crystal; symmetry; method; result
Ca₂Cu₂Zn; #15; DFT-r2SCAN; "ε1 at 633 nm -13; dielectric loss factor ε″ at 633 nm wavelength 10"
CuSbO₃F; #2; DFT-r2SCAN; "me* (15° from a*) 0.35 m₀; me* (15° from c*) 0.38 m₀; conduction-band effective mass at 16° to the b direction 0.40 m₀"
La₄NiAg₃; #25; DFT-r2SCAN; volume per atom 27.3 Å^3/atom
CsYCr₂O₈; #164; DFT-r2SCAN; "hull distance 0.0 meV atom⁻¹; cohesion energy 5.30 eV/atom; mass density 3.18 g/cm3"